VCr7 (space group I4/mmm, No. 139), (100)-oriented surface, slab thickness = 8.0 Å by vdW-DF2 → density of states within about 0.2 eV of the Fermi energy 0.988 states/eV per atom
Ir2Pt (space group I4/mmm, No. 139) by DFT (r2SCAN) → density of states within about 0.2 eV of the Fermi energy 1.176 states/eV per atom, mean carrier speed at the Fermi energy 4.964 10⁵ m/s
NiAlP (space group F-43m, No. 216), (110)-oriented surface, slab thickness = 15.4 Å by DFT (LDA) → density of states within about 0.2 eV of the Fermi energy 0.213 states/eV per atom
TiCoGe2 (space group P4/nmm, No. 129) by hybrid DFT (HSE06) → density of states within about 0.2 eV of the Fermi energy 0.394 states/eV per atom
UPt (space group Cmcm, No. 63) by PBEsol+SOC (remark: doubtful) → density of states within about 0.2 eV of the Fermi energy 2.437 states/eV per atom
Ba3Ag2Zn4 (space group C2/m), (001) surface, 8.9 Å film by DFT (r2SCAN) → density of states within about 0.2 eV of the Fermi energy 0.681 states/eV per atom
Ca2PdCuAl4 (space group Amm2), (010) surface, 8.3 Å film by DFT (r2SCAN) → density of states within about 0.2 eV of the Fermi energy 0.503 states/eV per atom
BaRhIrSn2 (space group I-4m2), (100) surface, 4.4 Å film by hybrid DFT (HSE06) → density of states within about 0.2 eV of the Fermi energy 0.546 states/eV per atom
Co2N (space group Pnnm), (100) surface, 10.6 Å film by WC (remark: doubtful: the average over energy may be far from the value at the Fermi level itself, and can even change the other way) → density of states within about 0.2 eV of the Fermi energy 0.993 states/eV per atom
CaRhSn2 (space group Cmcm, No. 63) by hybrid DFT (HSE06) → density of states within about 0.2 eV of the Fermi energy 0.319 states/eV per atom
LaCoSb2 (space group P4/nmm, No. 129) by PBEsol+SOC → density of states within about 0.2 eV of the Fermi energy 0.619 states/eV per atom, max. atomic spin moment ms 0.892 Bohr magnetons, maximum absolute site-resolved orbital moment m_orb 0.057 Bohr magnetons
Sc2NiGa, slab model of the (110) surface, thickness ≈ 9 Å, indices referred to the ordered cell by v2-sregTM → density of states within about 0.2 eV of the Fermi energy 0.802 states/eV per atom
La5P4S (space group I4/mmm, No. 139) by DFT (PBEsol) → density of states within about 0.2 eV of the Fermi energy 0.215 states/eV per atom, GH 46.79 GPa, Young's modulus (Voigt–Reuss–Hill average) 117.7 GPa, elastic stiffness coefficient c11 139.8 GPa, elastic stiffness coefficient c12 75.45 GPa, elastic stiffness coefficient c13 27.10 GPa
Zr3Pt2PdZn3 (space group P-62m) by DFT (r2SCAN) → density of states within about 0.2 eV of the Fermi energy 0.597 states/eV per atom
CoNi2Sn4 (space group C2/m, No. 12), (110)-oriented surface, slab thickness = 11.3 Å by WC → density of states within about 0.2 eV of the Fermi energy 0.682 states/eV per atom
CrV2MoN4 (space group P3m1, No. 156), (11-20)-oriented surface, slab thickness = 6.8 Å by DFT (r2SCAN) → density of states within about 0.2 eV of the Fermi energy 0.647 states/eV per atom